First-principles data

With DD-RSH-CAM, we obtain for a C(Si) center in ZrSiO4 (space group I41/amd, no. 141) (remark: this charge state isn't settled) a nearest-neighbor C-O distance (charge state +2) of 1.24 Å, a C dopant offset from the lattice site at q = +2 of 0.53 Å, a nearest-neighbor C-O distance (charge state +1) of 1.27 Å, a C dopant offset from the lattice site at q = +1 of 0.63 Å, a nearest-neighbor C-O distance (charge state 0) of 1.40 Å and a C dopant offset from the lattice site at q = 0 of 0.00 Å.
Calculations on a C(Cu) center in Cu2O (space group Pn-3m, no. 224) with HSE06 hybrid DFT yield a nearest-neighbor C-O distance (charge state +2) of 1.32 Å, a C dopant offset from the lattice site at q = +2 of 0.85 Å, a C dopant offset from the lattice site at q = +1 of 1.55 Å, a nearest-neighbor C-O distance (charge state -1) of 1.21 Å and a C dopant offset from the lattice site at q = -1 of 0.44 Å.